First-principles data

| compound | system | method | remark | result |
|---|---|---|---|---|
| a-SiO2 (4.1 OH/nm²) | reaction triazole → C2H2N3* + H* (by N-H scission, opening one of the surface's Si-O bonds; triazole = 1,2,4-triazole), surface cell area 1.45 nm² | r2SCAN+rVV10 | this method missed its lab check on barriers; one patch of a glass that a learned potential made; the slab has a lower form | reaction barrier from the adsorbed state 1.51 eV; transition-state energy referenced to the reactants at infinite separation 0.26 eV |
| H2O adsorbed on the amorphous Al2O3 surface carrying 7.2 OH per square nanometre | molecular adsorption, coverage 0.90 nm⁻² | RPA+rSE@PBEsol//r2SCAN+rVV10 | not checked against measurements; one small patch, and a learned potential made the glass; the surface is metastable, as it has a lower form | adsorption energy, defined as E(adsorbate/surface) − E(surface) − E(free adsorbate) -0.92 eV |
| H2PO4⁻ attack on a Si(OH)3-OSi(OH)3 cluster representing SiO2 with Si–O bond rupture in aqueous medium | 3 additional explicit water molecules, 1 M etchant, associative mechanism | PBE0-D3(BJ)/SMD//B3LYP-D4 | this method missed its lab check; the change with temperature is unreliable | log10 of the Eyring rate constant per bond (s⁻¹) at 80 °C and 1 M etchant 2.5; log10 of the Eyring rate constant per bond (s⁻¹) at 160 °C and 1 M etchant 3.2 |
| amorphous InGaZnO4 with a low mass density of 4.75 g cm⁻³ | 24 Zn atoms, pristine, quenched model 2 | r2SCAN meta-GGA | such values missed their lab check; a learned potential made the glass | absolute zinc-67 quadrupolar coupling C_Q averaged over all zinc atoms 28.9 MHz; mean absolute ⁶⁷Zn quadrupolar coupling constant C_Q over the 4 sites coordinated by 3 O atoms 52.4 MHz; mean absolute ⁶⁷Zn quadrupolar coupling constant C_Q over the 18 sites coordinated by 4 O atoms 24.5 MHz |